Simulation summary

PdSn [Cmcm, orthorhombic] was studied in SevenNet-l3i5 (machine-learned potential) (remark: without LO-TO splitting), where its top zone-centre optical mode equals 139 cm⁻¹.

LaGaSi [I41md] was studied in PBEsol (remark: without LO-TO splitting), where its top zone-centre optical mode equals 358 cm⁻¹.